Computed values

ordered GeS0.5Se0.5, free-standing 2D crystal, biaxial in-plane strain ε = +1% | PBE | ionization potential: 4.88 eV
monoclinic Al3Y2Sc2N7 in Cm, monoclinic | PBEsol | mean electron mass: 0.40 electron masses
cubic NbPbBaKO6 in F-43m, cubic | PBEsol | Poisson's ratio (Hill average): 0.263 | longitudinal speed of sound in a polycrystal: 6.155 km/s | transverse speed of sound in a polycrystal: 3.491 km/s | elastic Debye temperature: 477.7 K
rhombohedral Sn2Cu3Pd3 in R3m, rhombohedral | PET-OMat-S (machine-learned potential) (remark: without LO-TO splitting) | top optical phonon: 195 cm⁻¹
SiO2 in C2221 | PBE (remark: doubtful: it includes the strain energy of another functional's geometry) | energy of formation: -2.68 eV per atom [expt.: SiO2 (α quartz, P3121): formation enthalpy -911 kJ/mol, or -3.15 eV/atom (298.15 K)]
hexagonal VWS2Se2 in P-6m2, hexagonal | PBE+D3(BJ) | energy of formation: -0.81 eV per atom
tetragonal Hf2SrBaO6 in P4/mmm, tetragonal | PBE+D3(BJ)-ATM (remark: doubtful) | hole mass (harmonic mean over directions): 1.304 m_e
orthorhombic HfGeO4 in Cmmm, orthorhombic, [001]–[100] shear strain: +3.6% | PBEsol | mean distance to the nearest neighbour: 1.941 Å | shortest distance from O to its first shell of neighbours: 1.898 Å | longest distance from O to its first shell of neighbours: 2.100 Å
orthorhombic VHfN2 in Pmmn, orthorhombic | PBE (remark: without LO-TO splitting) | top optical phonon: 663 cm⁻¹
tetragonal NbTaCu6Te8 in P-42m, tetragonal | PET-MAD-S 1.6 (machine-learned potential) | bulk modulus: 34 GPa
cubic Ga6FeTb4Ge6 in Im-3m, cubic | PBE (remark: 4f levels left out) | calculated gap between filled and empty bands at the mesh's k-points, which can be wider than the band gap (0 if under 0.1 eV): 0.00 eV
zinc-blende GaAs | Tersoff (force field) | shear modulus (Hill average): 38.61 GPa | Young's modulus (Hill average): 98.58 GPa | elastic constant C11: 123.9 GPa | elastic constant C12: 48.32 GPa | elastic constant C44: 39.18 GPa | Poisson's ratio (Hill average): 0.277 [expt.: shear modulus 46.6 GPa, Young's modulus 119 GPa (single crystal), C11 119 GPa (cubic, 298 K), C12 54 GPa (cubic, single crystal, 298 K, adiabatic), C44 60 GPa (zincblende, 298 K), Poisson's ratio 0.24]
WTaSe2Te2 in P-6m2, -0.8% uniaxial strain along [1-100] | optB86b-vdW | volume: 23.5 Å³ per atom
rhombohedral Sn3S2Se4 in R3, rhombohedral, at p = 0.5 GPa | PBE+D3(BJ) | volume: 24.2 Å³ per atom
trigonal AlInGa2Sb4 in P3m1, trigonal | PBE+D3 | energy of formation: -0.13 eV per atom
trigonal ordered Hg0.25Zn0.75Se in P3m1, trigonal, constrained to the HgZn3S4 lattice | GLLB-SC | calculated band gap: 1.37 eV
orthorhombic ordered Ag2Sb0.25As0.75 in Amm2, orthorhombic | MACE-MPA-0 (machine-learned potential) | lowest optical phonon at the zone centre (negative if imaginary): 41.30 cm⁻¹
trigonal InGa2P3 in P3m1, trigonal, (0001) plane strained biaxially by -2.25% | r2SCAN | lattice constant a: 3.868 Å | lattice constant c: 9.845 Å | density: 4.519 g/cm³ | mean distance to the nearest neighbour: 2.372 Å | shortest distance from In to its first shell of neighbours: 2.463 Å | longest distance from In to its first shell of neighbours: 2.541 Å
cubic MnFe5O8 in F-43m, cubic | PBE | energy of formation: -1.32 eV per atom
Ge3Si3N8 in C2, +0.8% uniaxial strain along [001] | PBEsol | lowest optical phonon at the zone centre (negative if imaginary): 177.6 cm⁻¹ | mean electronic relative permittivity: 5.242
Pb3Cd3S2Se4 in P4mm | LDA (remark: doubtful: it includes the strain energy of another functional's geometry) | energy of formation: -0.46 eV per atom
PdPt2NiSi4 in Pm | revTPSS (remark: doubtful: it includes the strain energy of another functional's geometry) | energy of formation: -0.64 eV per atom
rhombohedral Zr2Hf3CN4 in R3m, rhombohedral, (10-10) plane strained biaxially by +1% | MACE-MPA-0 (machine-learned potential) | volume: 12.2 Å³ per atom
RuRhTi2 in P4/mmm | PBEsol | energy of formation: -0.74 eV per atom
tetragonal TiPbO3 in P4mm, tetragonal, (110) plane strained biaxially by +1% | WC | calculated band gap: 1.71 eV
1T-PtS2 in P-3m1, trigonal, (0001) plane strained biaxially by -3.6%, remaining dimensions unchanged | PBE | calculated smallest direct gap: 0.630 eV
orthorhombic Al2B2N3As in Pmm2, orthorhombic | rev-vdW-DF2 (remark: without LO-TO splitting) | top optical phonon: 1429 cm⁻¹
orthorhombic MnNbSi2 in Pmn2_1, orthorhombic | PBEsol | volume: 13.3 Å³ per atom
In2GaAlO6 in P-6m2, +1.2% biaxial strain in the (0001) plane | PBEsol | static permittivity: 11.8
orthorhombic ZrTi2HfSi4 in Pmmm, orthorhombic | optB86b-vdW | density of states within about 0.2 eV of the Fermi level: 0.534 states/eV per atom
monoclinic Al5Cu3 in Pm, monoclinic, uniaxial [100] strain of +1% | PBE | longest distance from Al to its first shell of neighbours: 2.945 Å | mean transverse strain: -0.301 %
WSi2 in Fm-3m | PBEsol (remark: doubtful: it includes the strain energy of another functional's geometry) | energy relative to the P6422 structure: 853.6 meV/atom